{"formula": "a-InGaZnO4", "case": "O atom (bonded to 2 In and 2 Ga; 2.44 Å from the defect) at an O vacancy (charge 0; the missing O was bonded to 1 In, 1 Ga and 1 Zn; nearest metals In at 1.8 Å, Zn at 1.9 Å, Ga at 2.3 Å, In at 2.9 Å and In at 3.5 Å)", "xc": "LAK on r2SCAN geometries", "remark": "such values missed their lab check; a learned potential made the glass", "C_Q (e²qQ/h) of ¹⁷O [MHz]": 3.32}